Simulation summary

compound	space group	system	method	remark	formation energy [eV]
HfSn3O8 (hafnium tin oxide)	P2	neutral interstitial H atom, 24-atom supercell, referenced to the pure elements	HSE06	doubtful: it includes the strain energy of another functional's geometry	1.75
Ti3C2O	C2/m	neutral Ti vacancy (site 1 of 2), 36-atom cell, from the pure elements	rev-vdW-DF2	doubtful: it includes the strain energy of another functional's geometry	4.82
Zr6AuGa	Pm-3	neutral Ga vacancy, 32-atom cell, from the pure elements	PET-MAD-S 1.6 (machine-learned potential)	-	3.43
In6P2As3Sb	P2/m	neutral Sb-on-P antisite, 24-atom cell, from the pure elements	PET-OMAD-S (machine-learned potential)	-	-0.01
Hf2TiS2Se4	P3m1	neutral S antisite on the Se site (site 1 of 4), 36-atom supercell, referenced to the pure elements	rev-vdW-DF2	-	-0.42
Sc7P3 (scandium phosphide)	P6_3mc	neutral native Sc interstitial, supercell of 40 atoms, under scandium-rich conditions	PBEsol	-	3.06
MgLaPtGe2	I-4m2	neutral La vacancy, 25-atom cell, from the pure elements	vdW-DF3-opt2	doubtful: it includes the strain energy of another functional's geometry	4.30
ordered PdSe0.5S1.5	Pc	neutral Se vacancy, 24-atom supercell, referenced to the pure elements	LDA	doubtful: it includes the strain energy of another functional's geometry	2.41
CdMg4ZnO6 (cadmium magnesium zinc oxide)	Cm	neutral native Cd interstitial, 36-atom supercell, referenced to the pure elements	PBEsol	-	3.96
FeAlO4 (iron aluminum oxide)	I4_1md	neutral Fe antisite on the Al site, 36-atom supercell, referenced to the pure elements	r²SCAN	not the ground state	4.18
TiSnPt2Se8	C2/m	neutral Pt-on-Se antisite (site 3 of 4), 24-atom cell, from the pure elements	rVV10	doubtful: it relaxed to a cell whose proportions differ from the given one's by over 8%	1.01
Au5AgSb (gold silver antimonide)	P4/mmm	neutral Sb vacancy, 28-atom supercell, referenced to the pure elements	HSE06	doubtful: it includes the strain energy of another functional's geometry	0.87